DFT results

According to PBEsol, substitutional Ga on the Si site (site 2 of 3) in trigonal NbSi₃C₄ in P3m1 (substitution level 1/12) has a substitution energy E_sub of 1.38 eV.

According to PBE, cubic ordered In₀.₇₅Ga₀.₂₅P in P4̄3m has an average volume per atom of 25.0 Å³ per atom.

At the PBE+D3(BJ) level, a two-dimensional crystal of trigonal Pt₃Se₄Te₂ in P3m1 (layer number N = 1) shows a density of electronic states g(E) within roughly 0.2 eV on either side of the Fermi level of 0.268 states/eV per atom.

According to PET-OMat-S+D3(BJ) (machine-learned potential), trigonal ordered GaTe₀.₂₅Se₀.₇₅ in P3m1 has an elastic constant C44 of 8.62 GPa.

At the EAM (force field) level, a (112̄0) slab of hexagonal TiCu in P6̄m2 (t_film = 4.1 Å) shows an E_surf of 1.70 J m⁻².

At the WC level, a (1 1 0) slab of orthorhombic Fe₂PtNi in Pmmm (t_film = 6.4 Å) shows a density of electronic states g(E) within roughly 0.2 eV on either side of the Fermi level of 0.903 states/eV per atom, a spin polarisation near the Fermi level of -63.48 % and a largest local magnetic moment (spin contribution) of 2.996 Bohr magnetons.

According to LDA, a two-dimensional crystal of rhombohedral TiPS₃ in R3̄ (3-layer-thick film) has a DOS at EF of 0.703 states/eV per atom.

At the SevenNet-l3i5 (machine-learned potential) level, Mg3CdZn4O8 in R-3m shows an average volume per atom of 10.5 Å³ per atom.

At the PET-OMat-S (machine-learned potential) level, the neutral As vacancy in tetragonal LiFeAs in P4/nmm (24-site supercell, all Δμ = 0 relative to the elemental phases) shows an E_f of 2.62 eV.

According to PBE, substitutional Sn on the Al site in trigonal AlSb in P3m1 (substitution level 1/18) (remark: doubtful) has a substitution energy E_sub of 0.95 eV.

According to r2SCAN+rVV10, substitutional As on the Te site in hexagonal WZrS₂Te₂ in P6̄m2 (substitution level 1/8) has a density of electronic states g(E) within roughly 0.4 eV on either side of the Fermi level of 0.448 states/eV per atom.

At the HSE06 level, rock-salt ScN in Fm-3m shows a calculated band-gap energy of 0.92 eV. Experimentally, ScN (Fm-3m) has a band gap of 0.9 eV.

At the HSE06@PBE level, a (1 0 0) slab of monoclinic ordered In₀.₄Ga₀.₆As in C2 (t_film = 18.5 Å) shows a calculated band-gap energy of 1.43 eV. In experiments on In0.4Ga0.6As (alloy, F-43m), the band gap is 0.9 eV (polycrystal, direct, n-type, extrapolated to 0 K, optical absorption).

At the PET-OMat-S+D3(BJ) (machine-learned potential) level, a two-dimensional crystal of rhombohedral BiSbS₃ in R3m (layer number N = 1) shows an energy of cleavage of 0.31 J m⁻².

According to r²SCAN, the (11-20) surface of Mg3SSeTe in P3m1 (6.4 Å film) has an ionization energy of 5.86 eV.

According to PBE+D3(BJ), substitutional I on the Te site (site 1 of 6) in trigonal TiPd₄Te₆Se₄ in P3m1 (x_I = 5.56%) has a unit-cell edge length a of 3.872 Å, a lattice parameter c of 26.12 Å, a ⟨dNN⟩ (dopant site, 3-fold coordination) of 2.779 Å and an atomic volume change ΔΩ/Ω0 of 0.660 %.